DFT results

Calculations on an O atom (bonded to 1 In, 1 Ga and 2 Zn at 1.83 to 2.13 Å) in amorphous InGaZnO4 (cooled at 3 K/ps) (defect-free, quenched sample 5) with DFT (r2SCAN) (remark: such values missed their lab check; a learned potential made the glass; the sign means little, as η is near 1) yield a C_Q (e²qQ/h) of ¹⁷O of 2.45 MHz and a quadrupolar asymmetry parameter ηQ of 0.94.